First-principles data

NiNbVO6 (space group C2/m) / DFT (r2SCAN) / E_f -2.37 eV/atom
La2Se3O9 (space group No. 2) / DFT (r2SCAN) / theoretical density 4.91 g/cm^3 / decomposition energy (negative if stable) 30 meV per atom / cohesive energy per atom 4.94 eV/atom
Re3H (space group No. 167) / Meep, on r²SCAN / wire-grid polarizer extinction ratio at 365 nm 48.6 dB / wire-grid transmission for the passed polarisation at 365 nm 58 %
Fe3Zn (space group Fm-3m) / G0W0@PBEsol / τ_e at 2 eV (G₀W₀, PBEsol starting point) 2.7 fs / PBEsol+G₀W₀ inelastic mean free path (IMFP) of 2 eV electrons 1.0 nm / PBEsol+G₀W₀ inelastic mean free path (IMFP) of 5 eV electrons 1.4 nm / inelastic lifetime τ of 2 eV holes from PBEsol-based G0W0 2.7 fs / hole inelastic mean free path at 2 eV (G0W0 on top of PBEsol) 0.5 nm / ratio of majority-spin to minority-spin electron inelastic mean free paths at 2 eV (G0W0 on PBEsol) 21.7